formula  space group  theory  result
BaGe7P12  R-3, no. 148  r2SCAN  principal component of the electric field gradient at the barium site -4.03 ×10²¹ V/m²; ηQ(Ba) 0.00; size of the Ba NMR quadrupolar coupling CQ 23.0 MHz; highest ν_NQR(Ba) 11.5 MHz
Cu2ScGaO4  P-3m1, no. 164  r2SCAN  principal component of the electric field gradient at the copper site -8.21 ×10²¹ V/m²; ηQ(Cu) 0.00; size of the Cu NMR quadrupolar coupling CQ 43.7 MHz; highest ν_NQR(Cu) 21.8 MHz; principal component of the electric field gradient at the scandium site 2.29 ×10²¹ V/m²; ηQ(Sc) 0.00
C6H10Cl2N4  P2_1/c, no. 14  r²SCAN+rVV10  principal component of the electric field gradient at the chlorine site -3.19 ×10²¹ V/m²; ηQ(Cl) 0.32; size of the Cl NMR quadrupolar coupling CQ 6.31 MHz; highest ν_NQR(Cl) 3.21 MHz
BaPb2BrF5  P4/nmm, no. 129  r2SCAN  principal component of the electric field gradient at the barium site -0.74 ×10²¹ V/m²; ηQ(Ba) 0.00; size of the Ba NMR quadrupolar coupling CQ 4.23 MHz; highest ν_NQR(Ba) 2.11 MHz; principal component of the electric field gradient at the bromine site -2.25 ×10²¹ V/m²; ηQ(Br) 0.00
Zr2PdZn2  P4/mbm, no. 127  r2SCAN  principal component of the electric field gradient at the zirconium site -8.73 ×10²¹ V/m²; ηQ(Zr) 0.67; size of the Zr NMR quadrupolar coupling CQ 37.1 MHz; highest ν_NQR(Zr) 10.4 MHz; principal component of the electric field gradient at the palladium site 10.5 ×10²¹ V/m²; ηQ(Pd) 0.00
TiIrAl  P6_3/mmc, no. 194  r2SCAN  principal component of the electric field gradient at the titanium site -0.50 ×10²¹ V/m²; ηQ(Ti) 0.00; size of the Ti NMR quadrupolar coupling CQ 2.98 MHz; highest ν_NQR(Ti) 0.639 MHz; principal component of the electric field gradient at the aluminum site 2.38 ×10²¹ V/m²; ηQ(Al) 0.00
YPt3Ga2  P63/mmc  r2SCAN  principal component of the electric field gradient at the yttrium site -3.76 ×10²¹ V/m²; ηQ(Y) 0.00; principal component of the electric field gradient at the gallium site 5.10 ×10²¹ V/m²; ηQ(Ga) 0.00; size of the Ga NMR quadrupolar coupling CQ 21.1 MHz; highest ν_NQR(Ga) 10.5 MHz
AgBi2F12  P-1, no. 2  r²SCAN+rVV10  principal component of the electric field gradient at the silver site -21.5 ×10²¹ V/m²; ηQ(Ag) 0.04; principal component of the electric field gradient at the bismuth site 13.7 ×10²¹ V/m²; ηQ(Bi) 0.73; size of the Bi NMR quadrupolar coupling CQ 140 MHz; highest ν_NQR(Bi) 22.2 MHz
BaPt2SnBi  P2_1/m, no. 11  r²SCAN+rVV10  principal component of the electric field gradient at the bismuth site 15.3 ×10²¹ V/m²; ηQ(Bi) 0.23; size of the Bi NMR quadrupolar coupling CQ 156 MHz; highest ν_NQR(Bi) 26.0 MHz
NpO(SO4)  C2/c, no. 15  r²SCAN+U  principal component of the electric field gradient at the sulfur site 0.75 ×10²¹ V/m²; ηQ(S) 0.96; size of the S NMR quadrupolar coupling CQ 1.26 MHz; highest ν_NQR(S) 0.722 MHz
Cs3ThPu2Se6  C2/m, no. 12  r²SCAN+rVV10  principal component of the electric field gradient at the thorium site 10.1 ×10²¹ V/m²; ηQ(Th) 0.16; size of the Th NMR quadrupolar coupling CQ 760 MHz; highest ν_NQR(Th) 227 MHz
AcI2Cl  Cmcm, no. 63  r²SCAN+rVV10  principal component of the electric field gradient at the actinium site -16.1 ×10²¹ V/m²; ηQ(Ac) 0.04; principal component of the electric field gradient at the iodine site -7.38 ×10²¹ V/m²; ηQ(I) 0.91; size of the I NMR quadrupolar coupling CQ 123 MHz; highest ν_NQR(I) 33.0 MHz
PaZrI6  P-31m, no. 162  r²SCAN+rVV10  principal component of the electric field gradient at the zirconium site -12.0 ×10²¹ V/m²; ηQ(Zr) 0.00; size of the Zr NMR quadrupolar coupling CQ 51.1 MHz; highest ν_NQR(Zr) 15.3 MHz; principal component of the electric field gradient at the iodine site 15.4 ×10²¹ V/m²; ηQ(I) 0.69
NbVMoO6  C2/c, no. 15  r²SCAN+U  principal component of the electric field gradient at the niobium site 3.37 ×10²¹ V/m²; ηQ(Nb) 0.12; size of the Nb NMR quadrupolar coupling CQ 26.1 MHz; highest ν_NQR(Nb) 4.34 MHz; principal component of the electric field gradient at the vanadium site 6.42 ×10²¹ V/m²; ηQ(V) 0.84
FeBPO4(OH)2  P3221  r²SCAN+U  principal component of the electric field gradient at the boron site -0.60 ×10²¹ V/m²; ηQ(B) 0.52; size of the B NMR quadrupolar coupling CQ 0.584 MHz; highest ν_NQR(B) 0.305 MHz; principal component of the electric field gradient at the phosphorus site -2.75 ×10²¹ V/m²; ηQ(P) 0.60
BaRh(PO4)2  C2/m, no. 12  r2SCAN  principal component of the electric field gradient at the barium site -14.2 ×10²¹ V/m²; ηQ(Ba) 0.18; size of the Ba NMR quadrupolar coupling CQ 80.8 MHz; highest ν_NQR(Ba) 40.6 MHz; principal component of the electric field gradient at the rhodium site -7.61 ×10²¹ V/m²; ηQ(Rh) 0.50